Ho5Mg24 (space group I-43m), (100) surface, ending in half a plane of Mg over 4 Mg
functional: r²SCAN
vacuum work function: 3.5 eV